Cd₂SO₄ [P2/c] / r2SCAN+D3(BJ) / mean distance from the Cd site to its first shell of neighbours: 2.310 Å